{"formula": "a-InGaZnO4 cooled at a rate of 270 × 10¹² K/s", "case": "O atom (bonded to 1 In, 1 Ga and 1 Zn at 1.80 to 2.13 Å), defect-free, melt-quenched sample 2", "xc": "r²SCAN", "remark": "such values missed their lab check; a learned potential made the glass", "quadrupole coupling C_Q of ¹⁷O [MHz]": 5.51, "field-gradient asymmetry η": 0.58}